Calculated properties

## hydroxylated monoclinic HfO2(-111), with 2.3 terminal OH and 2.3 bridging OH per nm², surface Hf atom (bonded to 6 O, and to F of the adsorbate; 1.9 Å below the adsorbate-free surface's top heavy atom) beside intact adsorbed CH2F2, coverage 0.76 per nm²
HSE06 ΔSCF on r2SCAN+rVV10 geometries results
remark: its lab check passed, but had no case like this; less sure for a transition metal in a compound
Hf 4f7/2 chemical shift referenced to the substrate's own Hf 4f7/2 line: 0.25 eV